Calculated properties

[GGA-PBEsol] KIrS2 (space group R-3m), (11-20) surface, 9.3 Å film: calculated VBM–CBM gap = 0.30 eV
[r²SCAN] VTl2Cl5F (space group I4mm, #107): conduction-band effective mass = 2.62 m₀
[r²SCAN] Ta3Ru4Cu (space group Pmmm): a = 3.229 angstrom, unit-cell parameter b = 4.309 angstrom, length of lattice vector c = 8.632 angstrom
[GGA-PBEsol] Hf4Zr3C7 (space group R3m), neutral C vacancy (site 1 of 7), 42-atom cell, from the pure elements: ΔEf = 1.10 eV